DFT results

According to r²SCAN, DyNbO4 in I41/amd has a net magnetic moment of 0.83 μB/atom.
At the revTPSS level, Sr<sub>2</sub>CoWS<sub>6</sub> in Fm-3m (P = 8 GPa) shows a net magnetic moment of 0.10 μB/atom.
According to PBE, NaLiTi<sub>4</sub>O<sub>8</sub> in F-43m has a net magnetic moment of 0.02 μB/atom.
According to PBE, MnCoNi<sub>6</sub> in P4/mmm has a net magnetic moment of 1.12 μB/atom.